Simulation summary

With PBE+D3, we obtain for LaIr2 in Fd-3m a formation energy of -0.70 eV/atom.